DFT results

When Sr8TeSe3H8 in C2/m is calculated with PBEsol (remark: doubtful: it relaxed to a cell whose proportions differ from the given one's by over 8%), the computed band gap is 1.9 eV.

We ran PBEsol+DMFT on CrB4 in Immm and found that its computed band gap is 0.0 eV.

When MoPd3 in R-3m is calculated with HISS, the computed band gap is 0.0 eV.

We ran PBEsol on SmNi4Sn2 in I4/mcm and found that its computed band gap is 0.0 eV.